First-principles data

crystal & symmetry & system & functional & remark & result \\
\hline
YNi$_4$GaAl$_2$(10$\bar{1}$0) surface & R$\bar{3}$m & 5.8 Å thick film & r²SCAN+rVV10 & - & surface energy σ 2.1 J m-2 \\
MgY$_4$Zn$_2$Al(10$\bar{1}$0) surface & R$\bar{3}$m & 5.9 Å thick film & r²SCAN & - & electronic DOS in a window of about ±0.2 eV centered on the Fermi energy 1.013 states/eV per atom \\
SnGe$_2$C$_4$Si & I$\bar{4}$ & - & HSE & - & average volume per atom 12 Å^3/atom \\
HfZrSSe$_3$ & - & neutral V$_{\mathrm{Se}}$ center (site 1 of 3) in a sheet, cell size N$_{atoms}$ = 48 & r²SCAN & - & thickness between the outermost atoms 3.350 Å; mean radial displacement of the defect's first coordination shell (positive outward) 0.395 Å; max. displacement of host atoms 0.406 Å \\
Cd$_2$Be$_4$Se$_5$S & P1 & - & HSE & - & hole effective mass (harmonic mean over directions) 0.435 m₀; energy relative to the composition-weighted average of CdBe$_2$S$_3$ and CdBe$_2$Se$_3$ in their Cc forms 4.890 meV per atom \\
SnGeSe$_4$ & P$\bar{4}$2c & - & GGA-PBEsol & - & second-order elastic constant C$_{13}$ 23.95 GPa; second-order elastic constant C$_{33}$ 34.78 GPa; second-order elastic constant C$_{44}$ 18.47 GPa; ν$_H$ 0.318; polycrystalline P-wave velocity 2.588 km s⁻¹; polycrystalline transverse sound velocity 1.337 km s⁻¹ \\
orthorhombic beryllium silicon nitride & - & Sb$_{\mathrm{Be}}$ center, on 1 of 8 sublattice sites & MVS & - & total spin magnetic moment of the cell 1 μ_B \\
Ba$_4$SnP(101) surface & P4/mmm & 18.2 Å thick film & HSE & doubtful: it includes the strain energy of another functional's geometry & surface energy σ 0.3 J m-2 \\
La$_2$Ni$_2$Ga(100) surface & Cmmm & 7.9 Å thick film & HSE & - & electronic DOS in a window of about ±0.2 eV centered on the Fermi energy 0.537 states/eV per atom \\
NbW$_2$(10$\bar{1}$0) surface & P$\bar{3}$m1 & 7.8 Å thick film & GGA-PBEsol & - & electronic DOS in a window of about ±0.2 eV centered on the Fermi energy 0.886 states/eV per atom \\
Eu2H3Br & P-3m1 & - & r²SCAN & - & net spin moment 2.3 μB per atom \\
Ga$_3$PAs$_2$ & Cmc2$_1$ & - & HSE & - & calculated band-gap energy 1.5 eV \\
CsRbPtC$_2$ & P3m1 & neutral Cs$_{\mathrm{Rb}}$ center, cell size N$_{atoms}$ = 30 & r²SCAN & - & calculated largest spacing between adjacent energy levels near the Fermi level 1.366 eV; calculated electronic gap between occupied and empty levels 1.366 eV \\
FeRu$_2$Sn$_3$ & Imma & - & optB86b-vdW & - & net spin moment 0.5 μB per atom \\
La$_2$Co$_2$Ge$_2$N(010) surface & C2/m & 9.8 Å thick film & vdW-DF3-opt2 & - & vacuum work function 3.9 eV \\
BaBi$_2$O$_4$ & R$\bar{3}$m & two-dimensional crystal, 2L & HSE06+D3 & - & electron affinity (EA) 1.7 eV \\
Sr$_5$Cu$_3$ & Fmmm & Zn$_{\mathrm{Cu}}$ center (8-fold site), on 1 of 12 sublattice sites & r²SCAN+rVV10 & - & ΔE$_{sub}$ -0.6 eV \\
Zr$_5$In(010) surface & Cmmm & 13.6 Å thick film & MACE-MPA-0 (machine-learned potential) & - & surface energy σ 1.6 J m-2 \\
PtNi$_3$Al$_4$ & I4/mmm & Cd$_{\mathrm{Al}}$ center, on 1 of 16 sublattice sites & PET-OMAD-S (machine-learned potential) & - & ΔE$_{sub}$ 1.4 eV \\
Cs$_2$SeF$_2$Cl$_4$ & I4/mmm & S$_{\mathrm{Cl}}$ center, on 1 of 16 sublattice sites & vdW-DF-cx & - & total spin magnetic moment of the cell 1 μ_B; maximum local spin moment 0.713 μ_B \\
Ca$_2$Pt$_2$Cd & - & thin film exposing the (010) face, ≈9-Å-thick layer & BLYP & - & vacuum work function 2.6 eV \\
Sr2Hf3S8 & C2/m & O substituting for S (site 2 of 3), 1 in 16 & OFR2 & doubtful: it includes the strain energy of another functional's geometry & ΔE$_{sub}$ -2.3 eV \\
Ru$_2$PtCuAl$_2$ & P4/mmm & - & PET-MAD-S 1.6 (machine-learned potential) & - & average volume per atom 13 Å^3/atom \\
Au$_3$Cu$_5$ & Cmmm & - & GGA-PBEsol & - & electronic DOS in a window of about ±0.4 eV centered on the Fermi energy 0.278 states/eV per atom \\
BiIn$_3$S$_6$(010) surface & P2$_1$/m & 5.8 Å thick film & r²SCAN & - & mean nearest-neighbour (NN) spacing 2.448 Å; slab thickness between the outermost nuclei 4.391 Å; shortest interatomic contact 2.338 Å \\
Cu$_3$NbS$_3$Se & R3m & neutral V$_{\mathrm{Nb}}$ center, cell size N$_{atoms}$ = 32 & r²SCAN & - & total spin magnetic moment of the cell 1 μ_B; maximum local spin moment 0.145 μ_B \\
Au$_6$In$_2$Sn & C2/m & neutral In$_{\mathrm{Au}}$ center (next to 5 Au, 4 In and 1 Sn), cell size N$_{atoms}$ = 27 & HSE & - & electronic DOS in a window of about ±0.4 eV centered on the Fermi energy 0.283 states/eV per atom \\
Ta3Ti2VC6 & P-1 & Sn substituting for Ta (site 2 of 2), 1 in 6 & r²SCAN & - & ΔE$_{sub}$ 6.3 eV \\
tetragonal barium tungsten oxide & - & neutral O$_{\mathrm{i}}$ center, relative to the pure elements, supercell of 24 atoms & HSE & doubtful: it includes the strain energy of another functional's geometry & energy of formation 1.3 eV \\
BaPtBi & P$\bar{6}$m2 & neutral V$_{\mathrm{Pt}}$ center, cell size N$_{atoms}$ = 24 & GGA-PBEsol & doubtful & electronic DOS in a window of about ±0.4 eV centered on the Fermi energy 0.647 states/eV per atom \\
In3Ga3N4As2 & Cm & neutral In-on-Ga antisite (next to 4 N), 36-atom cell, from the pure elements & rev-vdW-DF2 & doubtful: it includes the strain energy of another functional's geometry & energy of formation 0.1 eV \\
Ga$_3$Al$_3$As$_2$Sb$_4$ & P3m1 & Sn$_{\mathrm{Ga}}$ center (site 2 of 3), on 1 of 12 sublattice sites & HSE & - & calculated electronic gap between occupied and empty levels 0.000 eV \\